[SevenNet-l3i5 (machine-learned potential)] In5As3SO2 in Pmm2 (remark: doubtful: the cell and its end members may not have kept one structure): excess enthalpy over a mechanical mixture of Pmm2 In₅As₃S₃ and Pmm2 In₅As₃O₃ = 14.90 meV per atom